Simulation summary

Calculations on a single Pt adatom at a close-packed step of Mo(110) with r2SCAN+rVV10 (remark: this method missed its lab check on barriers; the slab's magnetism may be an artefact) yield a migration barrier on the upper terrace, by hopping of 0.623 eV, a ledge diffusion barrier, hopping at the foot of the step of 0.483 eV, a step-down diffusion barrier via the hopping mechanism, relative to the upper-edge site of 0.730 eV, an Ehrlich–Schwoebel barrier for hopping (step-descent saddle energy minus terrace saddle energy) of 0.274 eV, an interlayer diffusion barrier by the exchange (push-out) mechanism, from the upper step edge of 0.880 eV and an Ehrlich–Schwoebel barrier for exchange (step-descent saddle energy minus terrace saddle energy) of 0.424 eV.